With HSE06, we obtain for Ag$_2$BeGeS$_4$ (Pc) a computed minimum vertical gap between the valence and conduction bands of 2.76 eV, a computed SOC-corrected band gap of 2.75 eV, a density of 4.42 g/cm³ and a formation energy with respect to competing phases of 2 meV per atom. With HSE06, we obtain for La$_{24}$V$_7$O$_{45}$(BO$_3$) (P1) a density of 5.85 g/cm³ and a formation energy with respect to competing phases of 62 meV per atom. Calculations on Ta$_5$C$_4$N (I4/m) with r2SCAN yield an average volume per atom of 11 Å³/atom. Calculations on LiGdGeSiN4 (I-4) with HSE06 yield an average volume per atom of 12 Å³/atom. Calculations on GdZr$_6$WO$_{16}$ (I$\bar{4}$m2) with r2SCAN yield a density of 7.01 g/cm³, a formation energy with respect to competing phases of 71 meV per atom and a cohesive energy of the solid of 7.28 eV/atom. With HSE06, we obtain for BiAsO$_4$ (P2$_1$/m) a computed minimum vertical gap between the valence and conduction bands of 5.04 eV. Calculations on V5W3O20 (P1) with r2SCAN+U yield an incompressibility of 121 GPa. Calculations on ScZrNiSi$_4$Te$_2$ (Cmmm) with r2SCAN yield a ΔH$_f$ of -0.7 eV/atom. Calculations on Ba$_8$As$_2$Se$_5$ (I4/mmm) with r2SCAN+rVV10 yield an average volume per atom of 39 Å³/atom. Calculations on YZr$_2$CN$_2$ (P4/nmm) with r2SCAN yield a computed band gap E$_g$ of 0.0 eV. Calculations on CdZnSeS (Pmc2$_1$) with r2SCAN+rVV10 yield a magnetization M of 0.0 μ_B/atom. With r2SCAN, we obtain for the (20-1) surface of CoAl3O6 (Cm) (no spin) a surface formation energy of 1.3 J/m^2.